Within PBEsol ΔSCF on r2SCAN+rVV10 geometries, a Cl atom (bonded to Ta, and to 2 Ru of the surface; one of 2 alike) of intact adsorbed TaCl5 on bare Ru(0001) (coverage 0.99 per nm²) (remark: its lab check passed, but had no case like this) is found to have a Cl 2p3/2 binding energy (referenced to the Fermi level, calibrated to one measured line) of 199.04 eV.
the gas-phase dissociation SbH2Me → SbHMe + H was studied in CCSD(T)//ωB97X-D3(BJ) (remark: not checked against measurements), where its bond dissociation energy (BDE) at 0 K equals 2.79 eV.
Within PBEsol, the C11b MoSi₂ (431) twin boundary (remark: not checked against measurements) is found to have a GBE (grain boundary energy) of 1.573 J/m^2.
gaseous Ru(CO)4(NMe3) (name: tetracarbonyl(trimethylamine)ruthenium) was studied in binary-encounter-Bethe (BEB) theory on Hartree-Fock orbitals with an ωB97M-V threshold (remark: not checked against measurements; Hartree-Fock's electronic state may differ from DFT's), where its Maxwellian EII rate coefficient at kT_e = 2 eV equals 1e-15 m³/s, its Maxwellian EII rate coefficient at kT_e = 3 eV equals 5.7e-15 m³/s, its Maxwellian EII rate coefficient at kT_e = 5 eV equals 3.1e-14 m³/s and its Maxwellian EII rate coefficient at kT_e = 10 eV equals 1.6e-13 m³/s.
Within unimolecular rate theory on r2SCAN-D4//PBE0-D3(BJ), gaseous SiCl2F2 (10 Pa in N₂ carrier gas at 100 Pa) (remark: the same calculation in ωB97M-V missed its lab check on main-group rates) is found to have a log10 of the upper-bound overall first-order rate of one-step unimolecular decomposition in s⁻¹ at 100 °C of -48.4, a log10 of the upper-bound overall first-order rate of one-step unimolecular decomposition in s⁻¹ at 200 °C of -34.8, a log10 of the upper-bound overall first-order rate of one-step unimolecular decomposition in s⁻¹ at 300 °C of -26.1 and a log10 of the upper-bound overall first-order rate of one-step unimolecular decomposition in s⁻¹ at 400 °C of -20.1.
An O atom (bonded to 2 Ga and 1 Zn; 2.96 Å from the defect) at interstitial H (charge +1; as a hydroxyl; nearest metals Ga at 2.5 Å, Ga at 2.6 Å, In at 2.9 Å, In at 3.3 Å and Zn at 3.5 Å) in amorphous mixed oxide of indium, gallium and zinc in the atomic proportions 1:3:2 was studied in r2SCAN (remark: not checked against measurements; a learned potential made the glass; without the cell's charged background, about 0.2 eV higher per unit of positive charge; with the core hole its sign may differ), where its O 1s binding energy shift without final-state effects, relative to the O average in the defect-free film equals 0.30 eV and its initial-state ΔBE(O 1s) vs. the same atom without the defect equals 0.16 eV.
Within HSE06, a nearest-neighbor Fᵢ–Fᵢ pair in 4H-SiC (space group #186) (4H polytype, charge -1, spin 1/2, about Cs symmetry, nucleus: Si with 4 C at 1.81 to 1.90 Å, 1.81 Å from the atom with the most spin, mean of 2 alike) (remark: this charge is never the stable one) is found to have a ∫(ρ↑ − ρ↓) dV over the atom's Voronoi cell of 0.008 electrons, an integrated s spin density inside the atomic PAW sphere of -0.003 electrons, a p-orbital spin population in the atom's PAW sphere of -0.010 electrons and a Nd↑ − Nd↓ in the atom's PAW sphere of 0.012 electrons.
Within PBEsol, ZrO₂ (Pca2₁) doped with Te at 12.5% of the cation sublattice (0 GPa, one Zr₂₈Te₄O₆₄ quasirandom supercell, spatially uniform +P to −P switching, cross-plane oxygen motion through Pbcm) (remark: not checked against measurements) is found to have a ferroelectric switching barrier of 151.8 meV per formula unit, a ΔE(reversed − initial), same dopant site occupancy of -0.7 meV per formula unit and a Ps along c (ΔP/2) of 73.4 μC/cm².
a regular silicon-silicon bond with extra sulfur close to the interface between SiO₂ and Si(001) (model 3) (1.6 angstroms inside the silicon from interface 1) was studied in HISS (remark: one site in one model; not checked against measurements), where its detachment energy of sulfur as a free atom, with the charge state staying at 0 equals 3.39 eV, its binding energy relative to an isolated S atom with the Fermi level at the Si valence band maximum (positive = bound) equals 3.39 eV, its dissociation energy to release a free S atom with the Fermi level at midgap of Si (positive if bound) equals 3.39 eV and its binding energy relative to an isolated S atom with the Fermi level at the Si conduction band minimum (positive = bound) equals 3.39 eV.
A Zn atom (bonded to 4 O; 2.47 Å from the defect) at interstitial H (charge +1; as a hydroxyl; nearest metals Zn at 2.4 Å, Zn at 2.5 Å, In at 2.7 Å, Ga at 3.5 Å and In at 3.6 Å) in low-density non-crystalline InGaZnO₄ (mass density 5.24 g/cm³) was studied in r2SCAN (remark: such values missed their lab check; a learned potential made the glass), where its nuclear quadrupole coupling constant C_Q of ⁶⁷Zn equals 19.8 MHz and its quadrupolar asymmetry equals 0.56.
Within r2SCAN+rVV10, V,N-codoped polar orthorhombic HfO₂ (Pca2₁) with V on 6.25% of cation sites and N on 3.12% of anion sites (0 GPa, one Hf₃₀V₂O₆₂N₂ quasirandom supercell, spatially uniform +P to −P switching, cross-plane oxygen motion through Pbcm) is found to have a volume per cation site at the transition state of 32.09 Å3 and a calculated band gap (at the transition state) of 2.52 eV.
Within ωB97X-D3(BJ), gaseous AlF3⁻ (doublet, anion of: aluminium trifluoride) is found to have a vibrational wavenumber in the harmonic approximation (mode 1 out of 6, lowest first) of 221 cm⁻¹, a vibrational wavenumber in the harmonic approximation (mode 2 out of 6, lowest first) of 224 cm⁻¹, a vibrational wavenumber in the harmonic approximation (mode 3 out of 6, lowest first) of 314 cm⁻¹, a vibrational wavenumber in the harmonic approximation (mode 4 out of 6, lowest first) of 624 cm⁻¹, a vibrational wavenumber in the harmonic approximation (mode 5 out of 6, lowest first) of 741 cm⁻¹ and a vibrational wavenumber in the harmonic approximation (mode 6 out of 6, lowest first) of 741 cm⁻¹.